{"compound": "Σ51 (551)[1-10] symmetric tilt grain boundary in diamond-cubic Si", "method": "GGA-PBEsol", "remark": "not checked against measurements", "specific grain boundary energy [J m-2]": 0.434}
{"compound": "the aqueous equilibrium [Sn(H2O)5]²⁺ + C2H2N3⁻ ⇌ [Sn(C2H3N3)(OH)(H2O)2]⁺ + 2 H2O", "system": "ligand, in any protonation state: 1,2,4-triazole", "method": "ωB97M-V/SMD//B3LYP-D4 with 12 explicit outer waters plus a DLPNO-CCSD(T) correction found without them", "remark": "the same calculation in ωB97M-V/SMD missed its lab check; the method's mean absolute error on like measurements is 2.3 log units", "log stability constant (log₁₀ K) at 25 °C": 9.3}
{"compound": "cluster of 4 Co atoms on a WS2 monolayer", "system": "lowest form found, unreacted with the surface", "method": "HSE06+D3(BJ)//r2SCAN+rVV10", "remark": "the same calculation in r2SCAN+rVV10 missed its lab check; rests on an intact structure that is metastable against reacting with the surface", "energy required to break up into separate 2- and 2-atom clusters on the surface [eV]": 1.46}
{"compound": "SiC", "space_group": "P6_3mc", "system": "carbon recoil atom, 4H polytype, on one of the polytype's inequivalent sites, bonded to 4 Si, 192-atom cell at 0 K, kicked about 3° off the line of one of its bonds, towards that neighbour, 3° from pointing at a bonded neighbour, 68° from the c axis, on a line that passes 0.1 Å from the Si atom 1.9 Å ahead, one trajectory after a recoil of 42.8 eV", "method": "r2SCAN molecular dynamics", "PKA displacement at t = 24.45 fs [Å]": 1.33, "PKA displacement at t = 36.17 fs [Å]": 1.92, "PKA displacement at t = 55.23 fs [Å]": 1.42, "PKA displacement at t = 80.17 fs [Å]": 0.42, "PKA displacement at t = 121.24 fs [Å]": 0.87, "PKA displacement at t = 181.43 fs [Å]": 0.74}